Simulation summary

1. TiVCrMn (P4mm): r2SCAN meta-GGA C_abs/V of a small sphere in water (400–700 nm) 9.6 μm²/μm³, C_abs/V of a small sphere in water (700–1350 nm) 6.1 μm²/μm³
2. cubic Y2Pd6B (yttrium palladium boride) (Fm-3m, cubic): r2SCAN meta-GGA C_abs/V of a small sphere in water (400–700 nm) 13 μm²/μm³, C_abs/V of a small sphere in water (700–1350 nm) 6.1 μm²/μm³
3. rhombohedral Sc4MgCu2Ag intermetallic (R-3m, rhombohedral): r2SCAN meta-GGA C_abs/V of a small sphere in water (400–700 nm) 23 μm²/μm³, C_abs/V of a small sphere in water (700–1350 nm) 9.5 μm²/μm³
4. tetragonal Y2Cu4GaSi3 (yttrium copper gallium silicide) (P-4m2, tetragonal): r2SCAN meta-GGA C_abs/V of a small sphere in water (400–700 nm) 15 μm²/μm³, C_abs/V of a small sphere in water (700–1350 nm) 8.0 μm²/μm³
5. hexagonal AuTi3N2 (gold titanium nitride) (P63/mmc, hexagonal): r2SCAN meta-GGA C_abs/V of a small sphere in water (400–700 nm) 18 μm²/μm³, C_abs/V of a small sphere in water (700–1350 nm) 4.4 μm²/μm³
6. tetragonal CaAg4In4 intermetallic (I4/m, tetragonal): r2SCAN meta-GGA C_abs/V of a small sphere in water (400–700 nm) 10 μm²/μm³, C_abs/V of a small sphere in water (700–1350 nm) 3.0 μm²/μm³
7. monoclinic La3Ir2In3 intermetallic (C2/m, monoclinic): r2SCAN meta-GGA C_abs/V of a small sphere in water (400–700 nm) 17 μm²/μm³, C_abs/V of a small sphere in water (700–1350 nm) 5.6 μm²/μm³
8. tetragonal Y3HfRh4 intermetallic (P4/mmm, tetragonal): r2SCAN meta-GGA C_abs/V of a small sphere in water (400–700 nm) 22 μm²/μm³, C_abs/V of a small sphere in water (700–1350 nm) 6.7 μm²/μm³
9. cubic LiMgPdSb (lithium magnesium palladium antimonide) (F-43m, cubic): r2SCAN meta-GGA C_abs/V of a small sphere in water (400–700 nm) 7.0 μm²/μm³, C_abs/V of a small sphere in water (700–1350 nm) 3.5 μm²/μm³
10. monoclinic RhPtBi2 intermetallic (Pm, monoclinic): r2SCAN meta-GGA C_abs/V of a small sphere in water (400–700 nm) 12 μm²/μm³, C_abs/V of a small sphere in water (700–1350 nm) 3.4 μm²/μm³
11. trigonal AgZnAl intermetallic (P3m1, trigonal): r2SCAN meta-GGA C_abs/V of a small sphere in water (400–700 nm) 7.5 μm²/μm³, C_abs/V of a small sphere in water (700–1350 nm) 2.1 μm²/μm³
12. tetragonal CoNi4Pd3 intermetallic (I4/mmm, tetragonal): r2SCAN meta-GGA C_abs/V of a small sphere in water (400–700 nm) 16 μm²/μm³, C_abs/V of a small sphere in water (700–1350 nm) 2.9 μm²/μm³